DFT results

rSCAN run on vacancy-ordered double perovskite Cs2TeCl6 (remark: doubtful: it includes the strain energy of another functional's geometry) finished: ΔHf = -1.5 eV per atom
r2SCAN meta-GGA run on CaMg3Se4 (space group Pm-3m) finished: orientationally averaged effective hole mass (harmonic average) = 0.386 mₑ, polycrystalline shear modulus in the Voigt-Reuss-Hill approximation = 42.38 GPa, Young's modulus E in the Hill approximation = 103.5 GPa, formation energy referenced to the Fm-3m phases of MgSe and CaSe = 58.29 meV/atom, Poisson's ratio (Hill) = 0.221, longitudinal sound velocity vl (polycrystalline) = 5.413 km s⁻¹
SevenNet-l3i5 (machine-learned potential) run on hcp Co, (10-10) face, 10.8 Å slab finished: surface energy per unit area = 2.1 J m⁻² [experiment: Co (β (HCP), P63/mmc): mean surface energy 2.1 J/m²]
HSE06 hybrid DFT run on SnSiO4 (space group Cmmm) finished: calculated VBM–CBM gap = 3.6 eV